Q: What does PBEsol give for Mg3CdS3Se [Cm]?
A: The lowest Γ-point phonon frequency excluding acoustic modes (imaginary reported as negative) is 55.44 cm⁻¹.

Task: estimate the HSE06 result for LaYO2 [R-3m] (at 3 GPa).
Answer: volume per atom 20.2 Å³/atom

Q: What does HSE06 give for Nb2WMo4 [R3m]?
A: The calculated Eg is 0.00 eV.

Q: What does optB88-vdW give for NbV2 [Fd-3m]?
A: The DOS within ~0.2 eV of EF is 1.468 states/eV per atom.

Q: What does HSE06 give for BaPbTi3O8 [Cm]?
A: The mass density is 5.474 g/cm³, the mean nearest-neighbour distance is 1.991 Å, the a is 12.77 Å, the length of lattice vector b is 6.049 Å, the cell length c is 5.141 Å and the interaxial angle β in the conventional cell is 109.8 °.

Task: estimate the PBEsol result for Ta2NbCN2 [Pm].
Answer: DOS within ~0.4 eV of EF 0.254 states/eV per atom

Task: estimate the PBE0 result for Mg6ZnS2Se5 [R3m].
Answer: volume per atom 24.8 Å³/atom

Q: What does mBJ give for Ga2PN [P-4m2]?
A: The calculated minimum direct energy gap is 0.465 eV.